Calculated properties

Compound  Symmetry  System  Theory  Remark  Result  measured
Sc2Nb (100) surface  C2/m, no. 12  outermost layer ScNb, subsurface Sc  DFT (r2SCAN)  -  tensile surface stress τ averaged over in-plane directions 1.1 N/m  -
BaSr2FeO5 (001) surface  Immm, no. 71  outermost layer Sr, subsurface O  DFT (r2SCAN)  -  workfunction 1.06 eV  -
FeVMoO7  P-1  (100) surface, ending in O over O and Fe  r2SCAN+U  -  Fe magnetic moment (topmost sites, within atomic spheres) 3.77 μB  -
SmOs2 (0001) surface  P6_3/mmc, no. 194  outermost layer Os, subsurface Sm  DFT (r2SCAN)  -  workfunction 3.03 eV  -
HgBeS2  Pna21  Be vacancy, in the growth that favours it most  r2SCAN with HSE06 band edges  further charges may be stable  formation energy at the VBM for charge state +4 -0.22 eV; formation energy at the VBM for charge state +2 0.28 eV; formation energy at the VBM for charge state 0 1.65 eV; formation energy at the VBM for charge state -2 3.82 eV  -
Sr3Al2O6  I4/mmm  -  DFT (r2SCAN)  -  energy above the convex hull 43 meV per atom; cohesive energy 5.86 eV/atom; crystallographic density D_x 4.83 g cm⁻³  -
NaCdAs  Pnma, no. 62  C atom occupying an As lattice site (C_As), in the growth environment that most promotes this defect  r2SCAN with HSE06 band edges  -  E_form (E_F at midgap) 3.66 eV  -
ordered In0.75Ga0.25P  P-43m, no. 215  antisite Ga on the In sublattice (Ga_In), in the growth environment that most promotes this defect  r2SCAN with HSE06 band edges  -  formation energy at the VBM for charge state 0 0.10 eV  -
β-gallium sesquioxide  -  N–Ga complex (N_O–Ga_i)  hybrid DFT (HSE06)  -  complex binding energy (energy released on pairing) for E_F at midgap 1.83 eV; complex binding energy (energy released on pairing) for E_F at the CBM 1.05 eV; complex binding energy (energy released on pairing) for neutral defects 2.76 eV  -
C20H10BF2N3S4  P-1, no. 2  H vacancy (V_H), 2i site at (0.34, 0.01, 0.49), in equilibrium with the host's decomposition products  r2SCAN+rVV10 with HSE06 band edges  -  E_form (E_F at midgap) 2.26 eV  -
SrY2O4  Fd-3m  V on Y's site  r2SCAN with HSE06 band edges  -  number of unpaired electrons per defect of charge +2 0.00; number of unpaired electrons per defect of charge +1 1; number of unpaired electrons per defect of charge 0 2; number of unpaired electrons per defect of charge -1 3  -
cubic scandium sesquioxide  Ia-3, no. 206  F–vacancy complex (F_O–V_O)  PBE0  -  (2+/3+) level relative to the valence band maximum 3.60 eV; (1+/2+) level relative to the valence band maximum 4.35 eV; (0/1+) level relative to the valence band maximum 5.46 eV; (1-/0) level relative to the valence band maximum 5.83 eV; (3-/1-) level relative to the valence band maximum 6.06 eV  -
BaMo2(PO4)3 (10-11) surface  R-3c, no. 167  outermost layer Mo, subsurface O  DFT (r2SCAN)  -  workfunction 4.66 eV  -
Y4Rh9Ge5  R-3m  (10-11) surface, ending in Rh over Y  DFT (r2SCAN)  -  workfunction 3.82 eV  -
elemental bismuth-IV (100) surface  -  outermost layer Bi, subsurface 2 Bi  r2SCAN+rVV10  -  surface energy per unit area 0.48 J m-2  Bi (phase not stated): mean surface energy = 0.55 J/m² (523 K)
Sr3Sc2O6  I4/mmm, no. 139  H interstitial (H_i), in the growth environment that most promotes this defect  r2SCAN with HSE06 band edges  -  E_form (E_F at midgap) 0.82 eV  -